DFT results

crystal; system; theory; result
magnesium and hafnium co-doped GaN, rocksalt phase, at 25% and 25% of the cation sites, respectively; 0 GPa, Ga24Mg12Hf12N48 quasirandom supercell, single configuration; r²SCAN+rVV10; "mean Bader charge of Ga 1.70 e; mean Bader charge of Hf 2.42 e; mean Bader charge of Mg 1.72 e; mean Bader charge of N -1.88 e"
antipolar orthorhombic (Pbca) Hf0.5Zr0.5O2 with Ga on 6.25% of the cation sites and compensating vacancies on 1.56% of the O sites; clamped to the polar phase's (001) plane at +3% biaxial strain, in its own lowest orientation, one quasi-random Hf15Zr15Ga2O63 cell; r²SCAN+rVV10; "mean Bader charge of Ga 1.98 e; mean Bader charge of Hf 2.73 e; mean Bader charge of Zr 2.68 e; mean Bader charge of O -1.35 e"
layered hexagonal (held flat) GaN with Sc on 25% of the cation sites; clamped to the wurtzite phase's (0001) plane at +2% biaxial strain, one quasi-random Ga36Sc12N48 cell; r²SCAN+rVV10; "mean Bader charge of Ga 1.69 e; mean Bader charge of Sc 1.89 e; mean Bader charge of N -1.74 e"
planar-constrained hexagonal h-GaN with 8.33% of the cations replaced by Zn and 4.17% by Nb; 0 GPa, Ga42Zn4Nb2N48 quasirandom supercell, single configuration; r²SCAN+rVV10; "mean Bader charge of Ga 1.70 e; mean Bader charge of Zn 1.15 e; mean Bader charge of Nb 2.39 e; mean Bader charge of N -1.68 e"
wurtzite GaN alloyed with Zn and Si at 16.7% and 16.7% of the cation sites, respectively; 0 GPa, Ga32Zn8Si8N48 quasirandom supercell, single configuration; r²SCAN+rVV10; "mean Bader charge of Ga 1.67 e; mean Bader charge of Zn 1.12 e; mean Bader charge of Si 3.14 e; mean Bader charge of N -1.83 e"
wurtzite GaN with As on 8.33% of the anion sites; stress-free, Ga48N44As4 cell; r²SCAN+rVV10; "mean Bader charge of Ga 1.59 e; mean Bader charge of N -1.65 e; mean Bader charge of As -1.05 e"
lanthanum-doped GaN, hexagonal BN-like polymorph with planarity enforced, 33.3% cation-site doping; pinned to the wurtzite polymorph's (0001) surface mesh, biaxial in-plane strain of +1%, cation disorder from a single Ga32La16N48 SQS; r²SCAN+rVV10; "mean Bader charge of Ga 1.55 e; mean Bader charge of La 1.87 e; mean Bader charge of N -1.66 e"
cubic rocksalt (B1) GaN with 33.3% dysprosium substitution on the cation sublattice; 0 GPa, Ga32Dy16N48 quasirandom supercell, single configuration; r²SCAN+rVV10; "mean Bader charge of Ga 1.60 e; mean Bader charge of Dy 1.94 e; mean Bader charge of N -1.72 e"
B-doped wurtzite GaN with B on 16.7% of cation sites; (0001) layer biaxially strained by -2%, one Ga40B8N48 quasirandom cell, no configurational averaging; r²SCAN+rVV10; "mean Bader charge of Ga 1.66 e; mean Bader charge of B 2.24 e; mean Bader charge of N -1.76 e"
Zn/Zr co-doped zinc-blende GaN (16.7% Zn and 16.7% Zr, as fractions of cation sites); 0 GPa, Ga32Zn8Zr8N48 quasirandom supercell, single configuration; r²SCAN+rVV10; "mean Bader charge of Ga 1.64 e; mean Bader charge of Zr 2.27 e; mean Bader charge of Zn 1.09 e; mean Bader charge of N -1.65 e"
wurtzite GaN with B on 4.17% of the cation sites; (0001) film at -1% biaxial strain, one quasi-random Ga46B2N48 cell; r²SCAN+rVV10; "mean Bader charge of Ga 1.67 e; mean Bader charge of B 2.21 e; mean Bader charge of N -1.69 e"
Y-doped wurtzite GaN with Y on 41.7% of cation sites; 0 GPa, Ga28Y20N48 quasirandom supercell, single configuration; r²SCAN+rVV10; "mean Bader charge of Ga 1.60 e; mean Bader charge of Y 1.97 e; mean Bader charge of N -1.75 e"
wurtzite GaN with Sc on 33.3% of the cation sites; (0001) film at -3% biaxial strain, one quasi-random Ga32Sc16N48 cell; r²SCAN+rVV10; "mean Bader charge of Ga 1.65 e; mean Bader charge of Sc 1.87 e; mean Bader charge of N -1.72 e"
layered hexagonal (held flat) GaN with B on 8.33% of the cation sites; clamped to the wurtzite phase's (0001) plane at -2% biaxial strain, one quasi-random Ga44B4N48 cell; r²SCAN+rVV10; "mean Bader charge of Ga 1.67 e; mean Bader charge of B 2.29 e; mean Bader charge of N -1.72 e"
Sc-doped wurtzite GaN with Sc on 41.7% of cation sites; (0001) layer biaxially strained by +3%, one Ga28Sc20N48 quasirandom cell, no configurational averaging; r²SCAN+rVV10; "mean Bader charge of Ga 1.63 e; mean Bader charge of Sc 1.90 e; mean Bader charge of N -1.74 e"
magnesium and titanium co-doped GaN, rocksalt phase, at 16.7% and 16.7% of the cation sites, respectively; 0 GPa, Ga32Mg8Ti8N48 quasirandom supercell, single configuration; r²SCAN+rVV10; "mean Bader charge of Ga 1.74 e; mean Bader charge of Ti 2.10 e; mean Bader charge of Mg 1.72 e; mean Bader charge of N -1.80 e"